Calculated properties

At the r²SCAN+rVV10 level, the (10$\bar{1}$1) face of rhombohedral HfSrSb$_2$ in R$\bar{3}$m, rhombohedral (terminated by Sr over Sb) shows a workfunction of 2.23 eV.
According to r2SCAN meta-GGA, the (100) face of L10 GaMn in P4/mmm, tetragonal (terminated by Mn over Ga) has a workfunction of 3.81 eV.
According to r2SCAN meta-GGA, the (001) face of monoclinic FeZr$_3$ in C2/m, monoclinic (terminated by Zr over Zr and Fe) has a workfunction of 3.10 eV.
At the r2SCAN meta-GGA level, the (311) face of cubic RuVAs in F$\bar{4}$3m, cubic (terminated by Ru over As) shows a workfunction of 3.92 eV.